First-principles data

r²SCAN+rVV10 predicts that a two-dimensional crystal of Mo3 Re1 S10 Ta1 [Cm] (1 layer) has an electron affinity (EA) of 4.80 eV.
PET-OMat-S (machine-learned potential) predicts that Mg2 Pd8 Zn1 [P4/mmm] has a compression modulus of 123 GPa.
DFT-HSE06 predicts that N substituting for O (site 2 of 6) in NbTi3O8 [Pmm2] (1 in 16) has a DOS within ~0.4 eV of EF of 0.114 states/eV per atom.
DFT-r2SCAN gives a Li substitutional on Ni (LiNi) in Ni1 Pt1 Rh2 [P4/mmm] (1 in 8) a unit-cell edge length a of 3.767 Å, a lattice constant c of 3.807 Å, an average distance from the dopant site to its 12 nearest neighbors of 2.682 Å and a relative change in volume per atom of 0.037 %.
DFT-r2SCAN gives LaYAg2 [P4/mmm] an E_f of -0.31 eV per atom.
DFT-PBEsol gives Cd6 S1 Se4 Te1 [P1] a calculated largest Eg near the Fermi energy of 0.504 eV and a calculated energy gap between occupied and unoccupied states of 0.504 eV.
DFT-PBEsol gives a Hf1 O6 V2(110) slab [C2/m] (12.9 Å film) a highest spin moment of any atom of 0.798 μ_B.
PET-OMat-S (machine-learned potential) predicts that a neutral S vacancy in In2STe2 [Cm] (35-atom cell, from the pure elements) has an E_f of 1.10 eV.
LAK predicts that F2 Mg1 Mn2 O8 P2 [P1] has a highest spin moment of any atom of 3.749 μ_B.
DFT-HSE06 gives a B6 Nb2 Y1(101̄0) slab [P6/mmm] (14.1 Å film) a work function φ of 5.17 eV.
mBEEF gives a neutral B interstitial in Ba2Mg4In3Ga [P-4m2] (30-atom cell, from the pure elements) (remark: doubtful: it includes the strain energy of another functional's geometry) an E_f of 1.54 eV.
As measured, Cu2ZnSnSe4 (I-4) has a band gap of 1.0 eV (kesterite, approximate value). OFR2 predicts that kesterite Cu₂ZnSnSe₄ has a calculated largest Eg near the Fermi energy of 0.364 eV.
DFT-r2SCAN gives Cu1 Ir3 [P4/mmm] a DOS within ~0.4 eV of EF of 0.772 states/eV per atom.
PBEsol+DMFT gives a Pd substitutional on Ir (PdIr) (next to 1 Fe and 7 Ga) in Fe1 Ga5 Ir6 [C2/m] (1 in 12) a maximum dynamically screened moment of a d shell in the paramagnetic state of 2.804 μ_B and a largest instantaneous d-shell magnetic moment of 2.959 μ_B.
DFT-HSE06 predicts that Hg2Ge2PAs3 [C2] (remark: doubtful: it includes the strain energy of another functional's geometry) has an E_f of -0.03 eV per atom.
DFT-HSE06 gives K3OBr [P4/mbm] a calculated largest Eg near the Fermi energy of 2.186 eV and a calculated energy gap between occupied and unoccupied states of 2.186 eV.
DFT-HSE06 predicts that In4Al7GeAs10Sb2 [Pm] (close pair) has a calculated energy gap between occupied and unoccupied states of 0.000 eV.
DFT-r2SCAN gives a neutral Al-site vacancy (VAl) (site 2 of 6) in Al6 As5 Sb1 [Pm] (24-atom cell) (remark: doubtful: the moment doesn't fit the electron count, so bands are partly filled on this k-mesh) a net magnetic moment of the simulation cell (spin only) of 0.653 μ_B and a highest spin moment of any atom of 0.084 μ_B.
DFT-r2SCAN gives neutral interstitial O (Oᵢ) in Ca1 La2 N1 Sb1 [P4/mmm] (30-atom cell, from the pure elements) an E_f of -3.79 eV.
DFT (LDA) gives Ge2 Ru2 Yb1 [I4/mmm] a DOS within ~0.2 eV of EF of 0.459 states/eV per atom.
DFT (LDA) gives S substituting for Se in 2H-NbSe2 [P63/mmc] (1 in 16) (remark: doubtful: it includes the strain energy of another functional's geometry) a substitution energy E_sub of -0.52 eV.
DFT-PBEsol gives a Cl2 N2 O4 Pd1 Rb2(001) slab [Cmce] (11.6 Å film) an ionization energy of 5.99 eV.
DFT-r2SCAN gives neutral antisite Mo on the Pd sublattice (MoPd) (5-fold site) in Ge3 Mo1 Pd2 [Pmc2₁] (24-atom cell, from the pure elements) an E_f of 2.17 eV.
r²SCAN+D3(BJ) gives Ca2 O3 Zn1 [Immm] a calculated largest Eg near the Fermi energy of 3.537 eV and a calculated energy gap between occupied and unoccupied states of 3.537 eV.
HISS gives an Ag2 Au7 In2(110) slab [C2/m] (18.6 Å film) a calculated Eg of 0.00 eV.
DFT-r2SCAN gives an Al2 As1 B1 P2(100) slab [I4̄m2] (9.1 Å film) a mean NN distance of 2.192 Å, a slab thickness d between the centres of the outermost atoms of 8.178 Å and a minimum interatomic distance of 1.934 Å.
DFT-HSE06 predicts that La2 Na1 S2 Se2 Tl1 [P2/m] has a conduction-band effective mass of 0.70 m_e.
DFT-PBEsol predicts that CoPt2O6 [P-31m] has an elastic modulus C13 of 105.1 GPa, an elastic modulus C33 of 171.7 GPa, an elastic modulus C44 of 79.45 GPa, a highest spin moment of any atom of 2.339 μ_B, a νH of 0.309 and a longitudinal wave velocity of the polycrystalline aggregate of 4.924 km/s.
DFT-PBEsol gives a S3 Sc2(101̄0) slab [R3̄c] (3.7 Å film) an ionization energy of 6.39 eV.
DFT-PBEsol predicts that the (110) surface of Ir3Ni7 [C2/m] (10.4 Å film) has a DOS within ~0.2 eV of EF of 1.937 states/eV per atom.
DFT-r2SCAN gives a Br1 Cs1 F2 Sn1(010) slab [Cm] (7.1 Å film) an electron affinity (EA) of 2.26 eV.
MVS predicts that C1 Mo1 N1 Ru1 V2 [C2] has a DOS within ~0.4 eV of EF of 0.619 states/eV per atom.